Simulation summary

formula	symmetry	theory	formation energy from the elements [eV atom⁻¹]
LiTiPtAl	F-43m	DFT (PBEsol)	-0.86